According to r2SCAN on r2SCAN+rVV10 geometries, intact adsorbed H2O on aminated monoclinic HfO2(001) slab with 3.8 NH2 and 3.8 OH per nm², both in bridge sites (at a coverage of 0.95/nm²) (remark: the surface is metastable, as it has a lower form; at best metastable, as a reacted form is lower) has a ΔE_vac relative to the adsorbate-free surface of -0.41 eV.

According to r2SCAN on r2SCAN+rVV10 geometries, intact adsorbed HexSH on hydroxylated α-Al2O3(0001) termination with 15.3 μ-OH/nm² (at a coverage of 0.73/nm²) has a ΔE_vac relative to the adsorbate-free surface of 0.12 eV.

According to r2SCAN on r2SCAN+rVV10 geometries, adsorbed atomic F on a-SiO2 with OH coverage of 4.1 nm⁻² (at a coverage of 0.69/nm²) (remark: one small patch, and a learned potential made the glass; the surface is metastable, as it has a lower form; a bond of the surface opens) has a ΔE_vac relative to the adsorbate-free surface of -0.44 eV.

According to r2SCAN on r2SCAN+rVV10 geometries, the adsorbed product of the step O-In(NMe2)2* + H2O → O-In(NMe2)(OH)* + HNMe2 (earlier: In(NMe2)3 monomer binds at O-H and loses NMe2 as HNMe2) on hydroxylated wurtzite ZnO(0001), with 5.6 bridging OH per nm² (coverage 0.92 per nm²) (remark: the slab has an unscreened polarization field; the product may have lower forms) has a ΔE_vac relative to the adsorbate-free surface of 1.45 eV.